Simulation summary

r2SCAN+rVV10 predicts that an MFM capacitor at V = 0 (film: Pca21 ZrO2 (111), both electrodes: Ru (0001)) (6 cation planes thick, hcp Ru strained to fit the film, abrupt single-domain model, polarization counted from cubic fluorite, polarized from bottom to top, with one O vacancy just above cation plane 4 from the bottom (by its place in the cubic fluorite), on a site that is threefold in the bulk, one per 46 Å², neutral cell, planes counted from the interface that the polarization points away from) (remark: not checked against measurements) has an out-of-plane polar displacement of cations relative to anions in cation layer 1 of 0.12 Å, an out-of-plane polar displacement of cations relative to anions in cation layer 2 of 0.15 Å, an out-of-plane polar displacement of cations relative to anions in cation layer 3 of 0.14 Å, an out-of-plane polar displacement of cations relative to anions in cation layer 4 of 0.16 Å, an out-of-plane polar displacement of cations relative to anions in cation layer 5 of 0.28 Å and an out-of-plane polar displacement of cations relative to anions in cation layer 6 of 0.33 Å. r2SCAN+rVV10 predicts that the Pt(111)/w-Al0.67Sc0.33N(0001)/Pt(111) capacitor in short circuit (8 cation planes thick, ordered alloy with zigzag chains of the rarer cation, fcc Pt strained to fit the film, abrupt single-domain model, with 1 N removed and 1 O added for each outermost cation at its top interface, polarized toward the top interface, planes counted from the interface that the polarization points away from) (remark: not checked against measurements) has an out-of-plane polar displacement of cations relative to anions in cation layer 1 of 0.37 Å, an out-of-plane polar displacement of cations relative to anions in cation layer 2 of 0.44 Å, an out-of-plane polar displacement of cations relative to anions in cation layer 3 of 0.44 Å, an out-of-plane polar displacement of cations relative to anions in cation layer 4 of 0.44 Å, an out-of-plane polar displacement of cations relative to anions in cation layer 5 of 0.44 Å and an out-of-plane polar displacement of cations relative to anions in cation layer 6 of 0.43 Å. r2SCAN+rVV10 predicts that a shorted capacitor of polar (Pca21) Hf0.5Zr0.5O2 (111) between Pt(111) electrodes (6 cation planes thick, ordered alloy, fcc Pt strained to fit the film, abrupt single-domain model, polarization counted from cubic fluorite, with 1/2 O added and 1/2 H added for each outermost cation at its top interface, polarized away from the top interface, planes counted from the interface that the polarization points away from) (remark: not checked against measurements; an electrode reconstructed) has an out-of-plane polar displacement of cations relative to anions in cation layer 1 of 0.15 Å, an out-of-plane polar displacement of cations relative to anions in cation layer 2 of 0.14 Å, an out-of-plane polar displacement of cations relative to anions in cation layer 3 of 0.14 Å, an out-of-plane polar displacement of cations relative to anions in cation layer 4 of 0.14 Å, an out-of-plane polar displacement of cations relative to anions in cation layer 5 of 0.14 Å and an out-of-plane polar displacement of cations relative to anions in cation layer 6 of 0.20 Å.